{"formula": "wurtzite InN", "sg": "P63mc", "case": "+1.5% shear strain between [11-20] and [1-100]", "xc": "r²SCAN", "mean nearest-neighbor separation [angstrom]": 2.160, "minimum distance from N to its nearest neighbors [angstrom]": 2.160, "longest N–X distance (X = first-shell neighbor) [angstrom]": 2.171}
{"formula": "Cu5Ag3", "sg": "P2/m", "case": "-1.5% (001) biaxial strain", "xc": "r²SCAN", "longest Ag–X distance (X = first-shell neighbor) [angstrom]": 2.792, "strain component in the direction normal to (001) [%]": 2.456}
{"formula": "MoPbF6", "sg": "R-3", "xc": "CHGNet 0.3.0 (machine-learned potential)", "lowest Γ-point phonon frequency excluding acoustic modes (imaginary reported as negative) [cm-1]": 78.50}
{"formula": "CoMoTi", "sg": "P3m1", "xc": "LDA", "calculated band gap [eV]": 0.00}
{"formula": "C17H10N5O8Se4", "sg": "P-1", "xc": "HSE12s", "remark": "doubtful", "hole effective mass (harmonic mean over directions) [m_0]": 2.091}
{"formula": "Si2GeSn", "sg": "Pmm2", "case": "+3% (001) biaxial strain", "xc": "GGA-PBEsol", "lowest Γ-point phonon frequency excluding acoustic modes (imaginary reported as negative) [cm-1]": 75.67}
{"formula": "Cu2ZnSnS4", "sg": "Pmn21", "xc": "HSE", "calculated lowest direct band-gap energy E_dir [eV]": 1.395, "hole effective mass (harmonic mean over directions) [m_0]": 0.522}
{"formula": "MoLi2NaF6", "sg": "R-3", "xc": "DSH", "maximum site-projected spin moment [μ_B]": 2.681}
{"formula": "Ta4CrW3N4", "sg": "I4mm", "case": "+3% biaxial strain in the (001) plane", "xc": "v2-sregTM", "calculated band gap [eV]": 0.00}
{"formula": "Hg4MgS3Te2", "sg": "R3m", "xc": "PET-OMat-S (machine-learned potential)", "bulk modulus K [GPa]": 40}
{"formula": "Ga5RuU", "sg": "P4/mmm", "xc": "PBEsol+SOC", "remark": "not the ground state", "total magnetic moment per atom [μB/atom]": 0.14}
{"formula": "Nb7Hf2C6", "sg": "P1", "xc": "r²SCAN", "E_form [eV atom⁻¹]": -0.77}
{"formula": "C12H14N2O2Se4", "sg": "P21/c", "xc": "rVV10", "lowest Γ-point phonon frequency excluding acoustic modes (imaginary reported as negative) [cm-1]": 29.82}
{"formula": "CoZr3Hf3Sb2", "sg": "P-62m", "xc": "rSCAN", "V/N [A^3/atom]": 20.7}
{"formula": "V3BaO8", "sg": "C2/m", "case": "+2% (001) biaxial strain", "xc": "GGA-PBEsol", "spin polarization near the Fermi level [%]": 75.52, "maximum site-projected spin moment [μ_B]": 0.802, "strain energy E_s [meV atom⁻¹]": 3.190, "average in-plane normal stress (+ tensile, − compressive) [GPa]": 1.814}
{"formula": "Bi3Pd3Ba2", "sg": "Immm", "xc": "HSE", "V/N [A^3/atom]": 28.6}
{"formula": "BiZr6Ti", "sg": "P3", "xc": "MACE-MPA-0 (machine-learned potential)", "bulk modulus K [GPa]": 71}
{"formula": "PtCo3Al4", "sg": "Im-3m", "xc": "GGA-PBEsol", "total magnetic moment per atom [μB/atom]": 0.16}
{"formula": "CdTeO4", "sg": "Pmn21", "xc": "MACE-MPA-0 (machine-learned potential)", "V/N [A^3/atom]": 15.4}
{"formula": "MgCd6S7", "sg": "R3m", "xc": "HSE", "V/N [A^3/atom]": 25.1}
{"formula": "Lu3PdNi2", "sg": "P4/mmm", "case": "-1% biaxial strain in the (100) plane", "xc": "MACE-MPA-0 (machine-learned potential)", "strain energy E_s [meV atom⁻¹]": 1.946, "average in-plane normal stress (+ tensile, − compressive) [GPa]": -1.647}
{"formula": "Bi2ZnSrBa", "sg": "Cmc21", "xc": "r²SCAN", "E_form [eV atom⁻¹]": -0.89}
{"formula": "V6TeSe", "sg": "P3", "xc": "GGA-PBEsol", "V/N [A^3/atom]": 13.5}
{"formula": "InAg3", "sg": "I4/mmm", "case": "+1.6% axial strain in the [001] direction", "xc": "mBEEF", "calculated band gap [eV]": 0.00}